{"formula": "Ga8SiO14", "sg": "Pmc21", "xc": "r²SCAN", "formation energy [eV atom⁻¹]": -2.1}
{"formula": "SrMg₄Pd", "sg": "Pmma, orthorhombic", "xc": "r²SCAN", "formation energy [eV atom⁻¹]": -0.3}
{"formula": "Mg₅Pd₂Ga₅", "sg": "C2/m, monoclinic", "xc": "r²SCAN", "formation energy [eV atom⁻¹]": -0.4}
{"formula": "Ta₃Te₂", "sg": "I4/mmm, tetragonal", "xc": "rev-vdW-DF2", "formation energy [eV atom⁻¹]": -0.2}
{"formula": "Cu₂MgSiSe₂S₂", "sg": "C2, monoclinic", "xc": "r2SCANh", "formation energy [eV atom⁻¹]": -0.8}
{"formula": "Gd₄Al₄O₁₁", "sg": "Pm, monoclinic", "xc": "r2SCAN+rVV10", "formation energy [eV atom⁻¹]": -3.5}
{"formula": "KUO3", "sg": "Pm-3m", "measured": "formation enthalpy -1522.9 kJ/mol (powder, 298.15 K, solution calorimetry)", "xc": "r2SCAN+U", "formation energy [eV atom⁻¹]": -3.2}
{"formula": "SrIr2In2", "sg": "I4/mmm", "xc": "r2SCAN+rVV10", "formation energy [eV atom⁻¹]": -0.4}
{"formula": "ordered TiGe₀.₅Si₀.₅", "sg": "P2₁/m, monoclinic", "xc": "r²SCAN", "formation energy [eV atom⁻¹]": -0.7}
{"formula": "Dy₂Tl", "sg": "Pmmn, orthorhombic", "xc": "r²SCAN", "formation energy [eV atom⁻¹]": -0.4}
{"formula": "BaZnSb₂", "sg": "Pnma, orthorhombic", "xc": "r²SCAN", "formation energy [eV atom⁻¹]": -0.8}
{"formula": "Ag₂CuAsS₄", "sg": "I4̄, tetragonal", "xc": "r2SCAN+rVV10", "formation energy [eV atom⁻¹]": -0.2}
{"formula": "LaBi₃Te₆", "sg": "P2₁/m, monoclinic", "xc": "r2SCAN+rVV10", "formation energy [eV atom⁻¹]": -0.6}
{"formula": "K₂Ce₂Se₅", "sg": "Cmce, orthorhombic", "xc": "r2SCAN+rVV10", "formation energy [eV atom⁻¹]": -1.8}
{"formula": "FeIr", "sg": "Pm3̄m, cubic", "xc": "r²SCAN", "formation energy [eV atom⁻¹]": -0.2}
{"formula": "Hf₅Ge₃", "sg": "P6₃/mcm, hexagonal", "xc": "r²SCAN", "formation energy [eV atom⁻¹]": -0.7}